DFT results

self-diffusion in pure bulk molybdenum; RPBE (remark: the same calculation in r2SCAN missed its lab check); migration barrier of the Mo vacancy 1.19 eV; migration barrier of the Mo self-interstitial 0.04 eV